1. rhombohedral Zn2YCsCl8 (R-3, No. 148): r2SCAN+rVV10 electron density-of-states effective mass 6.3 m₀, Nc at room temperature 4e+20 cm⁻³, energy separation to the next conduction band 0.05 eV, effective mass of holes 8.5 m₀, hole density-of-states effective mass 12 m₀, NV (300 K) 1.1e+21 cm⁻³
2. tetragonal PbSr2Cl6 (P4_2/mnm, No. 136): r2SCAN+rVV10 electron density-of-states effective mass 11 m₀, Nc at room temperature 9.1e+20 cm⁻³, energy separation to the next conduction band 0.00 eV, effective mass of holes 2.2 m₀, hole density-of-states effective mass 7.3 m₀, NV (300 K) 5e+20 cm⁻³
3. triclinic MgCoSn2V3P6O24 (P1, No. 1): r2SCAN+U electron density-of-states effective mass 13 m₀, Nc at room temperature 1.1e+21 cm⁻³, spacing of the two lowest conduction bands in the spin channel of the CBM 0.04 eV, E_CBM(opposite spin) − E_CBM 0.92 eV, hole density-of-states effective mass 13 m₀, NV (300 K) 1.1e+21 cm⁻³
4. triclinic CuKHF6 (P1, No. 1): r²SCAN electron density-of-states effective mass 15 m₀, Nc at room temperature 1.5e+21 cm⁻³, spacing of the two lowest conduction bands in the spin channel of the CBM 0.50 eV, E_CBM(opposite spin) − E_CBM 0.03 eV, effective mass of holes 13 m₀, hole density-of-states effective mass 11 m₀
5. K2LiGdCl6 (Fm-3m): r2SCAN+rVV10 electron density-of-states effective mass 25 m₀, Nc at room temperature 3.1e+21 cm⁻³, spacing of the two lowest conduction bands in the spin channel of the CBM 0.06 eV, E_CBM(opposite spin) − E_CBM 0.95 eV, effective mass of holes 2.0 m₀, hole density-of-states effective mass 7.8 m₀
6. orthorhombic BeFeSi (Fdd2, No. 43): r²SCAN electron density-of-states effective mass 5.4 m₀, Nc at room temperature 3.2e+20 cm⁻³, energy separation to the next conduction band 0.14 eV, effective mass of holes 3.2 m₀, hole density-of-states effective mass 15 m₀, NV (300 K) 1.5e+21 cm⁻³
7. tetragonal FeCdAgF6 (P4_2nm, No. 102): r2SCAN+U electron density-of-states effective mass 28 m₀, Nc at room temperature 3.7e+21 cm⁻³, spacing of the two lowest conduction bands in the spin channel of the CBM 0.00 eV, effective mass of holes 5.5 m₀, hole density-of-states effective mass 16 m₀, NV (300 K) 1.6e+21 cm⁻³
8. triclinic C14H10N2NiO4S4 (P-1, No. 2): r2SCAN+rVV10 electron density-of-states effective mass 2.2 m₀, Nc at room temperature 8.1e+19 cm⁻³, energy separation to the next conduction band 0.71 eV, effective mass of holes 19 m₀, hole density-of-states effective mass 14 m₀, NV (300 K) 1.3e+21 cm⁻³
9. gamma-Mo4YbK5O16: r²SCAN electron density-of-states effective mass 12 m₀, Nc at room temperature 1.1e+21 cm⁻³, spacing of the two lowest conduction bands in the spin channel of the CBM 0.00 eV, E_CBM(opposite spin) − E_CBM 3.14 eV, hole density-of-states effective mass 8.8 m₀, NV (300 K) 6.6e+20 cm⁻³
10. tetragonal RhBaK2O4 (I-4m2, No. 119): r²SCAN electron density-of-states effective mass 6.2 m₀, Nc at room temperature 3.9e+20 cm⁻³, spacing of the two lowest conduction bands in the spin channel of the CBM 0.00 eV, effective mass of holes 5.0 m₀, hole density-of-states effective mass 4.1 m₀, NV (300 K) 2.1e+20 cm⁻³
11. triclinic Zn3Cr4P6O24 (P-1, No. 2): r2SCAN+U electron density-of-states effective mass 6.5 m₀, Nc at room temperature 4.2e+20 cm⁻³, spacing of the two lowest conduction bands in the spin channel of the CBM 0.00 eV, effective mass of holes 7.0 m₀, hole density-of-states effective mass 7.8 m₀, NV (300 K) 5.5e+20 cm⁻³
12. orthorhombic TiZrO4 (Cmmm, No. 65): r²SCAN electron density-of-states effective mass 1.9 m₀, Nc at room temperature 6.8e+19 cm⁻³, energy separation to the next conduction band 0.33 eV, effective mass of holes 1.9 m₀, hole density-of-states effective mass 2.0 m₀, NV (300 K) 6.9e+19 cm⁻³
13. (NO2)RhF6 (P2/m): r2SCAN+rVV10 electron density-of-states effective mass 15 m₀, Nc at room temperature 1.5e+21 cm⁻³, spacing of the two lowest conduction bands in the spin channel of the CBM 0.00 eV, effective mass of holes 46 m₀, hole density-of-states effective mass 27 m₀, NV (300 K) 3.4e+21 cm⁻³
14. monoclinic Ba2LiGeH (P2_1/m, No. 11): r2SCAN+rVV10 electron density-of-states effective mass 1.6 m₀, Nc at room temperature 5.3e+19 cm⁻³, energy separation to the next conduction band 0.32 eV, effective mass of holes 0.76 m₀, hole density-of-states effective mass 1.1 m₀, NV (300 K) 2.8e+19 cm⁻³
15. orthorhombic In2Ca2O5 (Ima2, No. 46): r²SCAN electron density-of-states effective mass 0.36 m₀, Nc at room temperature 5.4e+18 cm⁻³, energy separation to the next conduction band 2.95 eV, effective mass of holes 0.89 m₀, hole density-of-states effective mass 2.3 m₀, NV (300 K) 8.9e+19 cm⁻³
16. monoclinic NpSm2Tl2S6 (C2/m, No. 12): r2SCAN+rVV10 electron density-of-states effective mass 4.2 m₀, Nc at room temperature 2.2e+20 cm⁻³, spacing of the two lowest conduction bands in the spin channel of the CBM 0.00 eV, effective mass of holes 1.9 m₀, hole density-of-states effective mass 2.6 m₀, NV (300 K) 1e+20 cm⁻³
17. orthorhombic HgMg2S3 (Fdd2, No. 43): r²SCAN electron density-of-states effective mass 0.27 m₀, Nc at room temperature 3.5e+18 cm⁻³, energy separation to the next conduction band 0.92 eV, effective mass of holes 1.5 m₀, hole density-of-states effective mass 2.3 m₀, NV (300 K) 8.6e+19 cm⁻³
18. tetragonal MgLa2O2Se2 (P-4m2, No. 115): r²SCAN electron density-of-states effective mass 1.5 m₀, Nc at room temperature 4.6e+19 cm⁻³, energy separation to the next conduction band 0.03 eV, effective mass of holes 1.2 m₀, hole density-of-states effective mass 6.0 m₀, NV (300 K) 3.7e+20 cm⁻³
19. trigonal MgSr2BaSi2O8 (P-3m1, No. 164): r²SCAN electron density-of-states effective mass 0.43 m₀, Nc at room temperature 7e+18 cm⁻³, energy separation to the next conduction band 0.45 eV, effective mass of holes 3.8 m₀, hole density-of-states effective mass 6.5 m₀, NV (300 K) 4.2e+20 cm⁻³
20. CaSnVF6 (P-31c): r2SCAN+U electron density-of-states effective mass 0.55 m₀, Nc at room temperature 1e+19 cm⁻³, spacing of the two lowest conduction bands in the spin channel of the CBM 0.98 eV, E_CBM(opposite spin) − E_CBM 0.10 eV, hole density-of-states effective mass 22 m₀, NV (300 K) 2.6e+21 cm⁻³
21. Rb(H2SO4)(HSO4) (P21/c): r²SCAN electron density-of-states effective mass 0.54 m₀, Nc at room temperature 1e+19 cm⁻³, energy separation to the next conduction band 0.86 eV, effective mass of holes 19 m₀, hole density-of-states effective mass 14 m₀, NV (300 K) 1.4e+21 cm⁻³
22. KVS2 (C2/c): r2SCAN+rVV10 electron density-of-states effective mass 8.2 m₀, Nc at room temperature 5.9e+20 cm⁻³, spacing of the two lowest conduction bands in the spin channel of the CBM 0.00 eV, effective mass of holes 3.6 m₀, hole density-of-states effective mass 6.3 m₀, NV (300 K) 4e+20 cm⁻³
23. C6H12N2O8S3Zn (P21): r2SCAN+rVV10 electron density-of-states effective mass 9.0 m₀, Nc at room temperature 6.8e+20 cm⁻³, energy separation to the next conduction band 0.00 eV, effective mass of holes 5.3 m₀, hole density-of-states effective mass 7.3 m₀, NV (300 K) 5e+20 cm⁻³
24. orthorhombic AlLi2F5 (Cmcm, No. 63): r²SCAN electron density-of-states effective mass 0.68 m₀, Nc at room temperature 1.4e+19 cm⁻³, energy separation to the next conduction band 1.11 eV, effective mass of holes 6.4 m₀, hole density-of-states effective mass 8.0 m₀, NV (300 K) 5.7e+20 cm⁻³
25. HfGeSe6 (C2/m): r2SCAN+rVV10 electron density-of-states effective mass 0.25 m₀, Nc at room temperature 3.1e+18 cm⁻³, energy separation to the next conduction band 0.46 eV, effective mass of holes 0.49 m₀, hole density-of-states effective mass 0.67 m₀, NV (300 K) 1.4e+19 cm⁻³
26. triclinic C9H6O8Pb2 (P-1, No. 2): r2SCAN+rVV10 electron density-of-states effective mass 4.3 m₀, Nc at room temperature 2.3e+20 cm⁻³, energy separation to the next conduction band 0.07 eV, effective mass of holes 6.1 m₀, hole density-of-states effective mass 9.5 m₀, NV (300 K) 7.4e+20 cm⁻³
27. orthorhombic TaSr2LiN3F (Pbca, No. 61): r²SCAN electron density-of-states effective mass 6.9 m₀, Nc at room temperature 4.5e+20 cm⁻³, energy separation to the next conduction band 0.00 eV, effective mass of holes 4.8 m₀, hole density-of-states effective mass 4.3 m₀, NV (300 K) 2.2e+20 cm⁻³
28. monoclinic NaLi2CoCO7P (P2_1, No. 4): r2SCAN+U electron density-of-states effective mass 30 m₀, Nc at room temperature 4e+21 cm⁻³, spacing of the two lowest conduction bands in the spin channel of the CBM 0.00 eV, effective mass of holes 37 m₀, hole density-of-states effective mass 15 m₀, NV (300 K) 1.5e+21 cm⁻³
29. monoclinic HgUO8Te2 (C2/m, No. 12): r2SCAN+rVV10 electron density-of-states effective mass 28 m₀, Nc at room temperature 3.7e+21 cm⁻³, energy separation to the next conduction band 0.16 eV, effective mass of holes 1.3 m₀, hole effective mass parallel to the layers 1.5 m₀, hole density-of-states effective mass 1.4 m₀
30. monoclinic Bi3Rh3Nb2Mg (Cc, No. 9): r²SCAN electron density-of-states effective mass 0.79 m₀, Nc at room temperature 1.8e+19 cm⁻³, energy separation to the next conduction band 0.25 eV, effective mass of holes 2.4 m₀, hole density-of-states effective mass 6.1 m₀, NV (300 K) 3.8e+20 cm⁻³
31. monoclinic RuTlCl6 (C2/c, No. 15): r2SCAN+rVV10 electron density-of-states effective mass 8.9 m₀, Nc at room temperature 6.6e+20 cm⁻³, spacing of the two lowest conduction bands in the spin channel of the CBM 0.00 eV, effective mass of holes 0.76 m₀, hole density-of-states effective mass 0.69 m₀, NV (300 K) 1.4e+19 cm⁻³
32. monoclinic CaZrAs2O8 (C2/m, No. 12): r²SCAN electron density-of-states effective mass 1.2 m₀, Nc at room temperature 3.2e+19 cm⁻³, energy separation to the next conduction band 1.00 eV, effective mass of holes 3.6 m₀, hole density-of-states effective mass 5.7 m₀, NV (300 K) 3.5e+20 cm⁻³